First-principles data

| Crystal | Space group | System | experiment | Theory | Remark | Computed VBM–CBM gap [eV] |
|---|---|---|---|---|---|---|
| CdGeSb2Se5 | P3m1, trigonal | -1% biaxial strain in the (0001) plane | - | HSE06@PBE | doubtful: the step to a band edge, which was taken from another method's bands, may not hold here | 0.55 |
| TiSiC2 | P3m1, trigonal | -1% uniaxial strain along [0001] | - | HSE06 | - | 1.94 |
| GeTi3O8 | Cmmm | - | - | r2SCAN0 | - | 4.25 |
| rock-salt NaF | - | - | band gap = 11.6 eV (NaCl structure) | LDA (VWN) | - | 5.76 |
| Pb2MgS2Se | P3m1 | on the lattice of Pb2CdS2Se | - | HSE06 | - | 1.16 |
| w-BN | P6_3mc, hexagonal | - | BN (hexagonal, P63/mmc): band gap = 6.4 eV (approximate) | GW (G0W0 from PBE) | - | 6.82 |
| ordered Ga0.8Al0.2P | Imm2, orthorhombic | - | - | HSE06@PBE | - | 2.30 |
| ordered Sc0.6Ga0.2Al0.2N | I4mm, tetragonal | +1.5% biaxial strain in the (001) plane | - | WC | - | 0.29 |